Simulation summary

With r2SCAN+rVV10, we obtain for the band of the O-H stretch of OH bonded to Si (one mode per cell) at the reacting site before the step O-MoOCl3* + NH3 → O-MoOCl2(NH2)* + HCl (earlier: MoOCl4 binds at O-H and loses Cl as HCl) on hydroxylated (101) face of α-cristobalite SiO2 with 4.9 OH nm⁻² present as single silanols (1.6 nm² surface cell) (remark: such values missed their lab check in r2SCAN+rVV10) a harmonic wavenumber of 3810 cm-1, a Morse-estimated fundamental ν_01 of 3624 cm-1 and a vibrational wavenumber in the harmonic approximation with hydrogen exchanged for deuterium of 2775 cm-1.
Calculations on a gain peak (mostly the O-H stretch of OH bonded to Ga and In) in the infrared difference spectrum (after less before, reacting groups only, field normal to the surface, 20 cm-1 line width) of the step O-H* + O-HfCl3* → (O)2HfCl2* + HCl (earlier: HfCl4 binds at O-H and loses Cl as HCl) on amorphous InGaZnO4 with 6.9 OH per nm² (1.2 nm² cell) with r2SCAN+rVV10 (remark: such values missed their lab check in r2SCAN+rVV10; one small patch, and a learned potential made the glass; the product may have lower forms) yield a harmonic wavenumber of 3800 cm-1.
With r2SCAN+rVV10, we obtain for the band of the scissor of NH2 bonded to Si (mixed with the scissor of NH2 bonded to Hf and Si; one mode per cell) at the reacting site after the step N-H* + N-HfCl3* → (N)2HfCl2* + HCl (earlier: HfCl4 binds at N-H and loses Cl as HCl) on β-Si3N4(0001) with 6.0 NH2/nm² and 6.0 NH/nm² (1.5 nm² surface cell) (remark: such values missed their lab check in r2SCAN+rVV10; the product may have lower forms) a harmonic wavenumber of 1552 cm-1.
Calculations on C on O's site next to Zn on Al's site in alpha-Al2O3 (space group R-3c) (charge +1, C1 symmetry, local vibrational mode: the only one) with DFT-r2SCAN (remark: its lab check passed, but had no case like this; may lie within the host's longitudinal optical band) yield a harmonic wavenumber of 908 cm-1 and a harmonic vibrational wavenumber after ¹²C → ¹³C isotopic substitution of the defect's C of 892 cm-1.